{"compound": "gallium titanium oxide (Ga4TiO8)", "space_group": "C2/m", "method": "an optimally tuned hybrid (PBE-based)", "optimally tuned short-range exact-exchange fraction [%]": 23.9, "Wannier function spread (tuning orbital) [Å²]": 1.06}
{"compound": "Y2PI2", "space_group": "R-3m", "method": "r2SCAN+D4", "theoretical energy band gap [eV]": 0.00}
{"compound": "Ag2MnGeTe4", "space_group": "I-42m", "method": "r2SCAN", "maximum on-site magnetic moment [Bohr magnetons]": 4.39, "spontaneous magnetization [T]": 0.00, "FM stabilisation energy against the most favourable competing order [meV per magnetic atom]": -13}
{"compound": "scandium indium telluride (Sc2InTe4)", "space_group": "Cmcm", "method": "r2SCAN+rVV10", "cell volume per atom [A^3/atom]": 29.3}